pristine cubic TaN(100), distorted, MoOCl4 adsorbed, 1.54 nm² cell by RPBE//r2SCAN+rVV10 (remark: not checked against measurements; a bond of the adsorbed molecule is much longer than in the gas; a structure isn't fully relaxed; its electronic state is in doubt; the ideal slab's distortion is peculiar to this cell) → adsorption energy for molecular (undissociated) adsorption, negative if favourable -4.83 eV
O-terminated TiN(111) with 1 ML O on the sites of the next N layer and H on 1/3 of the O atoms, reaction Mo(C6H6)2 → Mo(C6H6)* + C6H6, 0.93 nm² cell by r2SCAN+rVV10 (remark: a structure isn't fully relaxed) → bond distance of the new Mo-O bond in the final state 2.17 angstrom
bare W(110), reaction [C8H20NSi]* + Hf(NMe2)4 → NMe2* + [C8H20NSi]Hf(NMe2)3* (Hf(NMe2)4 = tetrakis(dimethylamido)hafnium) at a full inhibitor layer of (tert-butyl)(dimethylamino)dimethylsilane (bound by SiMe2(tBu)(NMe2) → SiC8H20N* + ½ H2; 2.0 per nm²), 1.48 nm² cell, gas at 10 Pa by transition-state theory on optB88-vdW//r2SCAN+rVV10 (remark: not checked against measurements; from a constrained structure, not a true saddle; the final products' energy is unknown; with estimated vibrations) → log10(r_net / s⁻¹) per site at 150 °C, competing reactions neglected -45.3, log10(r_net / s⁻¹) per site at 250 °C, competing reactions neglected -37.9, log10(r_net / s⁻¹) per site at 350 °C, competing reactions neglected -32.9
amorphous Si2N2O with surface coverages of 1.7 nm⁻² for NH2, 3.4 nm⁻² for OH and 3.4 nm⁻² for NH, reaction N-H* + Ru(PhEt)(Et-chd) → N-Ru(Et-chd)(PhEt·H)* (Ru(PhEt)(Et-chd) = (1-ethyl-1,4-cyclohexadiene)(ethylbenzene)ruthenium), 1.18 nm² cell by r2SCAN+rVV10 (remark: this method missed its lab check on barriers; a lower path may exist; crowded by its periodic images; its edge-sharing tetrahedra may be unusually reactive; one patch of a glass that a learned potential made; the slab has a lower form) → barrier height measured from the adsorbed state 2.05 eV, transition-state energy referenced to the reactants at infinite separation 1.07 eV
O-precovered Ru(0001) (θ = 0.25 ML, hcp hollows, 2×2 structure), reaction Hf(OtBu)4 → Hf(OtBu)3* + OtBu* (Hf(OtBu)4 = tetrakis(tert-butoxo)hafnium), 1.76 nm² cell, gas at 10 Pa by transition-state theory on rev-vdW-DF2//r2SCAN+rVV10 (remark: this method missed its lab check on sticking probabilities; the saddle covers only part of the step; the saddle may be that of another motion) → base-10 logarithm of the reverse rate coefficient in s⁻¹ at 250 °C 1.1
Ge(100)-(2×1), with one H on each dimer atom, reaction Ge-H* + HfCl4 → Ge-HfCl3* + HCl, 1.28 nm² cell, gas at 10 Pa by transition-state theory on optB88-vdW//r2SCAN+rVV10 (remark: r2SCAN+rVV10 missed its lab check on sticking probabilities; with estimated vibrations) → log10(r_net / s⁻¹) per site at 150 °C, competing reactions neglected -9.8, log10(r_net / s⁻¹) per site at 250 °C, competing reactions neglected -7.8, log10(r_net / s⁻¹) per site at 350 °C, competing reactions neglected -6.4, log10(r_net / s⁻¹) per site at 450 °C, competing reactions neglected -5.4
hydrogen-passivated Si0.5Ge0.5(100)-(2×1) surface with a single H on every dimer atom, reaction Si-H* + HfCp(NMe2)3 → Si-NMe2* + HfH(C5H5)(NMe2)2 (HfCp(NMe2)3 = (cyclopentadienyl)tris(dimethylamido)hafnium), 1.22 nm² cell by HSE06-D3(BJ)//r2SCAN+rVV10 (remark: r2SCAN+rVV10 missed its lab check on barriers; one random arrangement of the alloy) → barrier height measured from the adsorbed state 0.93 eV, transition-state energy referenced to the reactants at infinite separation 0.10 eV
amorphous InGaZnO4 with 6.9 OH per nm², reaction [C6H6N]* + Ru(tmm)(CO)3 → [C6H6N]Ru(tmm)(CO)2* + CO (Ru(tmm)(CO)3 = tricarbonyl(trimethylenemethane)ruthenium) at a full inhibitor layer of aniline (bound by aniline + OH* → C6H6N* + H2O; 4.3 per nm²), less one molecule per cell,, 1.16 nm² cell, gas at 10 Pa by transition-state theory on r2SCAN+rVV10 (remark: not checked against measurements; a higher saddle may lie on the way; a spectator ligand has slipped on or left its metal; one patch of a glass that a learned potential made; the slab has a lower form; with estimated vibrations) → log10(A / s⁻¹) for the reaction from the adsorbed state at 250 °C 12.9, log10 of the rate constant from the adsorbed state in s⁻¹ at 250 °C -18.9
amorphous HfO2 with 6.7 OH per nm², reaction O-H* + Hf(NMe2)4 → O-Hf(NMe2)3* + HNMe2 (Hf(NMe2)4 = tetrakis(dimethylamido)hafnium) at a full inhibitor layer of isopropanol (bound by iPrOH + OH* → C3H7O* + H2O; 5.0 per nm²), 1.19 nm² cell, gas at 10 Pa by transition-state theory on rev-vdW-DF2//r2SCAN+rVV10 (remark: not checked against measurements; from a constrained structure, not a true saddle; one patch of a glass that a learned potential made; with estimated vibrations) → log10 of the rate constant from the adsorbed state in s⁻¹ at 250 °C -32.2
Mo(110), with half a layer of O in threefold hollows (2×1), reaction Hf(NMe2)4 → C8H23HfN4* + H* (by C-H scission, on the surface's metal atoms; Hf(NMe2)4 = tetrakis(dimethylamido)hafnium) at a full inhibitor layer of butanethiol (bound by BuSH → C4H9S* + ½ H2; 5.0 per nm²), 1.82 nm² cell, gas at 10 Pa by transition-state theory on rev-vdW-DF2//r2SCAN+rVV10 (remark: not checked against measurements; a higher saddle may lie on the way; a product has no bond to the surface, and might desorb; an unconfirmed saddle; its electronic state is in doubt; with estimated vibrations) → log10(r_net / s⁻¹) per site at 150 °C, competing reactions neglected -48.3, log10(r_net / s⁻¹) per site at 250 °C, competing reactions neglected -40.5, log10(r_net / s⁻¹) per site at 350 °C, competing reactions neglected -35.2
a-Al2O3 slab with 7.2 surface OH per nm², (cyclopentadienyl)indium adsorbed on a full inhibitor layer of aniline (bound by aniline + OH* → C6H6N* + H2O; 4.5 per nm²), less one molecule per cell,, 1.11 nm² cell by transition-state theory on rev-vdW-DF2//r2SCAN+rVV10 (remark: not checked against measurements; one patch of a glass that a learned potential made; the slab has a lower form; with estimated vibrations) → base-10 logarithm of the rate constant for desorption of the intact molecule in s⁻¹ at 150 °C 12.8
hydroxylated ZrO2(-111) in the monoclinic phase, with 4.5 bridging OH/nm², tetrakis(dimethylamido)hafnium adsorbed on a full inhibitor layer of acetylacetone (enol) (bound by Hacac + OH* → C5H7O2* + H2O; 3.0 per nm²), less one molecule per cell,, 1.33 nm² cell by rev-vdW-DF2//r2SCAN+rVV10 (remark: not checked against measurements; the reference layer relaxed to a lower form) → adsorption energy for molecular (undissociated) adsorption, negative if favourable -0.76 eV
Si(100)-(2×1) with H-Si-Si-H surface dimers (one H per dimer atom), bis(acetylacetonato)dicarbonylruthenium adsorbed, 2.36 nm² cell by r2SCAN+rVV10 (remark: not checked against measurements) → adsorption energy for molecular (undissociated) adsorption, negative if favourable -0.58 eV
model native oxide of W: a-WO3, 4.1 OH nm⁻², MoO2Cl2 adsorbed on a full inhibitor layer of 3-hexyne (bound by hexyne + H* → C6H11*; 2.7 per nm²), less one molecule per cell,, 1.46 nm² cell by optB88-vdW//r2SCAN+rVV10 (remark: not checked against measurements; one patch of a glass that a learned potential made) → adsorption energy for molecular (undissociated) adsorption, negative if favourable -0.72 eV
native oxide of molybdenum, modeled as amorphous MoO3 with 4.1 OH per nm², H2O adsorbed on a full inhibitor layer of butanethiol (bound by BuSH + OH* → C4H9S* + H2O; 4.1 per nm²), 1.46 nm² cell by transition-state theory on r2SCAN+rVV10 (remark: this method missed its lab check on layers' densities and losses; one patch of a glass that a learned potential made) → Ea(molecular desorption, 250 °C) in the Arrhenius rate law 0.56 eV, log10(ν_des / s⁻¹) for desorption of the intact molecule at 250 °C 15.8, base-10 logarithm of the rate constant for desorption of the intact molecule in s⁻¹ at 150 °C 9.1, base-10 logarithm of the rate constant for desorption of the intact molecule in s⁻¹ at 250 °C 10.4, base-10 logarithm of the rate constant for desorption of the intact molecule in s⁻¹ at 350 °C 11.2, base-10 logarithm of the rate constant for desorption of the intact molecule in s⁻¹ at 450 °C 11.8
bare copper(111), reaction TiI4 → TiI3* + I* at a full inhibitor layer of butanethiol (bound by BuSH → C4H9S* + ½ H2; 6.1 per nm²), 1.48 nm² cell, gas at 10 Pa by transition-state theory on optB88-vdW//r2SCAN+rVV10 (remark: not checked against measurements; a surface atom is drawn up, over an unknown barrier; from a constrained structure, not a true saddle; its electronic state is in doubt; with estimated vibrations) → log10 of the rate constant from the adsorbed state in s⁻¹ at 400 °C -7.5
bare NiAl(110) slab, reaction MoO2Cl2 → MoOCl2* + O* at a full inhibitor layer of butanethiol (bound by BuSH → C4H9S* + ½ H2; 6.5 per nm²), 0.92 nm² cell by r2SCAN+rVV10 (remark: not checked against measurements; includes a rearrangement of the surface; the inhibitors move aside, over an unknown barrier) → reaction energy with the products still adsorbed, referenced to the separated reactants -0.50 eV
bare (010) surface plane of NiSi (Pnma indexing, shortest cell edge along b), Mo(CO)6 adsorbed, 1.13 nm² cell by optB88-vdW//r2SCAN+rVV10 (remark: not checked against measurements; the slab has a lower form) → adsorption energy for molecular (undissociated) adsorption, negative if favourable -1.03 eV
bare cobalt(0001), MoCl5 adsorbed on a full inhibitor layer of butylphosphonic acid (bound by BuPO3H2 → PC4H10O3* + ½ H2; 5.4 per nm²), less one molecule per cell,, 1.47 nm² cell, gas at 10 Pa by transition-state theory on r2SCAN+rVV10 (remark: not checked against measurements; each molecule is taken to wait as the bound ion; it binds more strongly between the inhibitors; the adsorbed precursor is ionized, so this holds only at about one per cell; with estimated vibrations) → base-10 logarithm of the equilibrium fractional coverage of the intact adsorbate at 400 °C, without reactions -2.7
amorphous Si3N4 with 4.3 NH2 and 4.3 NH per nm², carrying the product of N-H* + Ru(acac)2(CO)2 → N-Ru(acac)(CO)2* + Hacac, reaction Ru(acac)(CO)2* + H2 → RuH(CO)2* + Hacac, 2.33 nm² cell, gas at 10 Pa by transition-state theory on optB88-vdW//r2SCAN+rVV10 (remark: not checked against measurements; its edge-sharing tetrahedra may be unusually reactive; one patch of a glass that a learned potential made; the precursor's own reaction is doubtful; the slab has a lower form) → log10(r_net / s⁻¹) per site at 150 °C, competing reactions neglected -5.7, log10(r_net / s⁻¹) per site at 250 °C, competing reactions neglected -4.2, log10(r_net / s⁻¹) per site at 350 °C, competing reactions neglected -3.2, log10(r_net / s⁻¹) per site at 450 °C, competing reactions neglected -2.4
amorphous SiO2 with 4.1 F per nm², reaction F* + Hf(MeCp)2Me(OMe) → Me* + Hf(MeCp)2F(OMe) (Hf(MeCp)2Me(OMe) = methoxo(methyl)bis(methylcyclopentadienyl)hafnium), 1.45 nm² cell, gas at 10 Pa by transition-state theory on optB88-vdW//r2SCAN+rVV10 (remark: r2SCAN+rVV10 missed its lab check on sticking probabilities; a lower path may exist; one patch of a glass that a learned potential made; the adsorbed molecule has a nearly broken bond; the slab has a lower form; with estimated vibrations) → log10 of the rate constant from the adsorbed state in s⁻¹ at 250 °C 2.0
bare tantalum(110), full inhibitor layer of aniline (bound by aniline → C6H6N* + ½ H2), 1.23 nm² cell, 2.4 molecules per nm² by r2SCAN+rVV10 → mean N-Ta bond length to the surface 2.19 angstrom, mean C-Ta bond length to the surface 2.45 angstrom, mean charge of a molecule's largest adsorbed fragment from Bader analysis -2.37 e, dipole moment change per cell with respect to the uninhibited surface (positive end outward = positive) 1.31 e Å
w-CoO(0001) with a bridging OH density of 5.7 × 10¹⁴ cm⁻² (Co native oxide model), reaction Ru(EtCp)2 → C14H17Ru* + H* (by C-H scission, and then H2O leaves to the gas; Ru(EtCp)2 = bis(ethylcyclopentadienyl)ruthenium) at a full inhibitor layer of 3-hexyne (bound by hexyne + H* → C6H11*; 2.8 per nm²), less one molecule per cell,, 1.40 nm² cell by rev-vdW-DF2//r2SCAN+rVV10 (remark: not checked against measurements; this method nearly closes the oxide's gap) → transition-state energy referenced to the reactants at infinite separation 0.66 eV, barrier height measured from the adsorbed state 1.47 eV, change in transition-state energy due to the inhibitor (inhibited − uninhibited, most favorable site on each) 0.45 eV, reaction energy with the products still adsorbed, referenced to the separated reactants 0.29 eV, E(separated products) − E(separated reactants) 1.21 eV
Ru(chd)(CO)3-dosed a-Ta2O5, 4.7 OH/nm², i.e. Ru(chd)(CO)3 → Ru(chd)(CO)2* + CO, reaction Ru(chd)(CO)2* + H2 → Ru(chd)(CO)2(H2) (which leaves the surface), 1.27 nm² cell, gas at 10 Pa by transition-state theory on r2SCAN+rVV10 (remark: not checked against measurements; one patch of a glass that a learned potential made; the precursor's own reaction is doubtful; the saddle may be that of another motion; the slab has a lower form) → log10(r_net / s⁻¹) per site at 150 °C, competing reactions neglected -2.2, log10(r_net / s⁻¹) per site at 250 °C, competing reactions neglected -0.9, log10(r_net / s⁻¹) per site at 350 °C, competing reactions neglected 0.0, log10(r_net / s⁻¹) per site at 450 °C, competing reactions neglected 0.7
bare Ru(0001) versus hydroxylated rutile SnO2(110), with 4.7 terminal OH and 4.7 bridging OH per nm², initial uptake of bis(ethylcyclopentadienyl)ruthenium with no inhibitor, precursor at 10 Pa by transition-state theory on r2SCAN+rVV10 (no better than guessing on published processes) (remark: this method missed its lab check on sticking probabilities; first steps on ideal surfaces, not a film's selectivity; this approach missed its lab check on selectivity; uptake on Ru(0001) may be too high) → decadic logarithm of the uptake rate ratio r(Ru(0001))/r(SnO2) at 150 °C 19.2, decadic logarithm of the uptake rate ratio r(Ru(0001))/r(SnO2) at 250 °C 16.3, decadic logarithm of the uptake rate ratio r(Ru(0001))/r(SnO2) at 350 °C 14.3
a-TiO2 slab with 4.1 surface OH per nm², reaction Ru(acac)2(CO)2 → Ru(acac)2(CO)* + CO (Ru(acac)2(CO)2 = bis(acetylacetonato)dicarbonylruthenium), 1.46 nm² cell by HSE06-D3(BJ)//r2SCAN+rVV10 (remark: not checked against measurements; one patch of a glass that a learned potential made) → reaction energy with the products still adsorbed, referenced to the separated reactants -0.74 eV, E(separated products) − E(separated reactants) -0.58 eV, energy required to desorb the gaseous product 0.17 eV
(3 OH + 1 H2O) per 4 top Ga atoms on GaN(0001), reaction O-H* + Hf(NMe2)4 → O-Hf(NMe2)3* + HNMe2 (with further changes of bonds; Hf(NMe2)4 = tetrakis(dimethylamido)hafnium), 1.05 nm² cell by optB88-vdW//r2SCAN+rVV10 (remark: r2SCAN+rVV10 missed its lab check on barriers; a lower path may exist; a lower, reacted state exists; the polar slab has an unscreened field; the slab has a lower form) → barrier height measured from the adsorbed state 0.31 eV